First-principles data

| Crystal | Case | Method | Remark | Result |
|---|---|---|---|---|
| oxidative attack of peracetic acid on the Si–Ge bond of Si(GeH3)2F–GeH3 (a cluster mimicking SiGe) in aqueous medium | 3 further explicit waters, etchant at 1 mol/L, multistep oxidation | r²SCAN-D4/SMD//B3LYP-D4 | this method missed its lab check | Gibbs energy of the reactant complex relative to the separated reactants (25 °C) 23.1 kJ/mol; Gibbs energy of the intermediate relative to the separated reactants (adduct, 25 °C) 40.2 kJ/mol; Gibbs energy of the second transition state relative to the separated reactants (Ge-O forms, Si-Ge breaks, O-O breaks and 2 H transfers, 25 °C) 35.7 kJ/mol; Gibbs energy of the product complex relative to the separated reactants (25 °C) -417.8 kJ/mol |
| InGaZnO4 (amorphous, OH coverage 6.9 nm⁻²) | reaction OH* + N2H4 → NHNH2* + H2O (surface group's replacement), 1.16 nm² cell | r²SCAN+rVV10 | one patch of a glass that a learned potential made | theoretical gap of the thin slab with its surface states (before the step) 1.87 eV; theoretical gap of the thin slab with its surface states (at the transition state) 1.83 eV; theoretical gap of the thin slab with its surface states (after the step, with any gaseous product gone) 1.83 eV |
| amorphous 3:1:1 indium-gallium-zinc oxide | O atom (bonded to 3 In at 2.07 to 2.25 Å), defect-free, quenched sample 4 | r2SCAN meta-GGA | such values missed their lab check; a learned potential made the glass | quadrupole coupling C_Q of ¹⁷O 4.86 MHz; field-gradient asymmetry η 0.61 |
| gas-phase reaction Sr(tfac)2 → Sr(tfac) + tfac | tfac: trifluoroacetylacetonato | PBE0-D3(BJ) | - | Sr-O distance to the leaving ligand in the reactant 2.382 Å; total Wiberg-Mayer bond order to the leaving ligand 0.27; Bader charge on the leaving ligand in the reactant -0.86 e; electronic dissociation energy to unrelaxed fragments 553 kJ/mol |
| gaseous LaMeCl2⁺ | doublet, cation of: dichloro(methyl)lanthanum | ωB97X-D3(BJ) | - | Hirshfeld charge on the La atom 1.21 e; Hirshfeld charge on the methyl ligand 0.21 e; Hirshfeld charge on each Cl atom -0.21 e; Hirshfeld spin population on the La atom 0.13; Hirshfeld spin population on the methyl ligand 0.87; Hirshfeld spin population on each Cl atom 0.00 |
| loss of one H atom from adsorbed CH3CH(CH3)OH to the Mo(110) surface, leaving CH3C(CH3)OH* and H* | - | harmonic transition-state theory on optB88-vdW//rev-vdW-DF2 | the same calculation in rev-vdW-DF2 missed its lab check on barriers | log10 of the forward rate constant in s⁻¹ (200 °C) 4.2; log10 of the forward rate constant in s⁻¹ (300 °C) 5.7; log10 of the forward rate constant in s⁻¹ (400 °C) 6.8; log10 of the backward rate constant in s⁻¹ (300 °C, per site at unit coverages) 3.6; log10 of the reaction probability per collision from the gas (300 °C) -2.1 |
| silanol-terminated (101) alpha-cristobalite SiO2 with 4.9 Q³ Si-OH sites per nm² | ordered monolayer of the silanetriol C2H8O3Si (O-H* + R-Si(OH)3 → O-Si(OH)2R* + H2O, R = ethyl), 4.9 molecules per nm², 2 per cell | rev-vdW-DF2 | the silanes aren't cross-linked | mean number of bonds to the surface 1 per molecule; mean bond length from the molecule's Si to the surface's O 1.69 Å |
| wurtzite aluminium nitride | B_N center, in the growth that favours it most, with chemical potentials relative to the elements of -0.09 eV for B and -3.26 eV for N | r²SCAN with HSE06 band edges | not checked against measurements | formation energy with Fermi level at valence band top (charge +1) 2.16 eV; formation energy with Fermi level at valence band top (charge 0) 4.27 eV; formation energy with Fermi level at valence band top (charge -1) 7.26 eV; formation energy with Fermi level at valence band top (charge -2) 11.07 eV; formation energy with Fermi level in mid gap 4.27 eV |
| clean Ru(0001) vs. amorphous SiO2 with 4.1 OH/nm² | initial uptake of tricarbonyl(trimethylenemethane)ruthenium after the inhibitor CF3COOH (100 Pa; a full layer wherever it stays), precursor at 10 Pa | transition-state theory on optB88-vdW//r²SCAN+rVV10 (no better than guessing on published processes) | r2SCAN+rVV10 missed its lab check on sticking probabilities; first steps on ideal surfaces, not a film's selectivity; one patch of a glass that a learned potential made; the reference surface relaxed to a lower form; the slab has a lower form; this approach missed its lab check on selectivity | log10 of the uptake rate on Ru(0001) over that on SiO2 (150 °C) -31.3 |
| La,Ti-codoped m-Hf0.5Zr0.5O2 (P21/c), 6.25% La and 3.12% Ti per cation site, compensating V_O on 1.56% of O sites | stress-free, one quasi-random Zr15Hf14La2TiO63 cell | HSE06 on r²SCAN+rVV10 geometries | not checked against measurements | highest filled level relative to the polar Pca21 phase's (aligned at the anions) 0.00 eV; lowest empty level relative to the polar Pca21 phase's (aligned at the anions) -0.29 eV |
| sellaite (magnesium difluoride) | Hf_Mg center | r2SCAN meta-GGA | the spin is unsure | unpaired electrons (charge +2) 0.0; unpaired electrons (charge +1) 1; unpaired electrons (charge 0) 2; unpaired electrons (charge -1) 1; local moment on the Hf atom (charge +1, in its PAW sphere) 0.71 μB; local moment on the Hf atom (charge 0, in its PAW sphere) 1.19 μB |
| the gas-phase dissociative ionization e⁻ + SiH2(OMe2) → SiH2 + Me2O⁺ + 2 e⁻ | - | ωB97M-V//ωB97X-D3(BJ) | not checked against measurements | thermochemical threshold energy at 0 K 10.56 eV |